FeOsBaO6 [P312] by r2SCAN meta-GGA (remark: doubtful: the run may have ended in a false, metastable or unconverged electronic or spin state) -> magnetic moment 0.2 μB/atom
Pd4PtRh, film, in (001) orientation,, thickness ≈ 13 Å, indices referred to the ordered cell, Cu substituted for the outermost Pd by GGA-PBEsol -> magnetic moment 0.2 μB/atom